Cd10SSe9 in Cm by r2SCAN meta-GGA → CBM effective mass 0.10 m_0
TiSiO4 in Cmmm by r2SCAN meta-GGA → CBM effective mass 0.92 m_0
ScIn3N4 in Pm by GGA-PBEsol → CBM effective mass 0.14 m_0
BaCaHf2O6 in P4/mmm by r2SCAN meta-GGA → CBM effective mass 0.50 m_0
Sr3AsSb in Pm-3m, at 2 GPa by BLYP (remark: doubtful: the gap is so narrow that the bands may be inverted) → CBM effective mass 0.03 m_0
La2LuAlO6 in C2/m, +0.8% [001] uniaxial strain by PBE+D3 → CBM effective mass 0.86 m_0
InAlGaN3 in Cm by GGA-PBE → CBM effective mass 0.15 m_0
GeSiO4 in I-4 by GGA-PBEsol → CBM effective mass 0.55 m_0
ScAlN2 in Cm, +1.5% [001] uniaxial strain by GGA-PBEsol → CBM effective mass 1.10 m_0
Y6AlGaN8 in C2/m by DFT-LDA (remark: doubtful) → CBM effective mass 0.25 m_0
Ag2MgHgAs2S6 in P1 by r2SCAN meta-GGA → CBM effective mass 0.53 m_0
P-AuBr, under biaxial strain of +2.4% in the (001) plane, other dimensions fixed by PBE+D3 → CBM effective mass 0.62 m_0
CuH2AsO4 in Pna2_1, uniaxial strain ∥ [010]: -1.5%, transverse dimensions constant by GGA-PBE (remark: doubtful: the gap is so narrow that the bands may be inverted) → CBM effective mass 0.53 m_0
In2Ga4AlN7 in Imm2 by GGA-PBE → CBM effective mass 0.13 m_0
Sn3SSeTe in I4mm by GGA-PBE → CBM effective mass 0.21 m_0
In3GaAl2N6 in Cm by GGA-PBE → CBM effective mass 0.12 m_0